Calculated properties

perovskite SrTiO₃ with 4 Sr replaced by Na and 4 Ti by Nb in a supercell of 8 formula units, one special quasirandom structure, stress-free, space group P1 / r2SCAN+rVV10 (remark: not checked against measurements) / ⟨Nb–X⟩ bond length: 1.971 Å / shortest bond distance involving niobium: 1.873 Å / effective number of neighbours coordinating niobium: 5.8 / maximum Nb displacement from the ideal position: 0.17 Å / maximum O displacement from the ideal position: 0.48 Å